Calculated properties

F occupying the oxygen site in a-InGaZnO4, charge -1, as a fluoride ion, with two electrons trapped near it, with F bonded to Ga at 2.01 Å, Zn at 2.09 Å, In at 2.59 Å by r2SCAN (remark: a learned potential made the glass; in a larger cell the conduction band may take its electrons) => wavenumber of the highest harmonic normal mode of the defect in a frozen host 351 1/cm, Bader charge on that F atom -0.81 e